oxygen vacancy in amorphous Ga–Zn–O (Ga:Zn = 1:1), EF at CBM, ½O2 as reference state, 162-atom structure no. 3 / HISS (remark: a learned potential made the glass; not checked against measurements) / lowest formation energy plus long-range migration barrier (charge +2): 5.85 eV
reaction CuCl* + SiH3* → Cu* + SiH3Cl* on Cu(111) / r2SCAN+rVV10//rev-vdW-DF2 (remark: the same calculation in rev-vdW-DF2 missed its lab check; the saddle is only one stage's, and another may be higher; DFT didn't follow the whole path) / activation barrier from the separately adsorbed reactants: 0.67 eV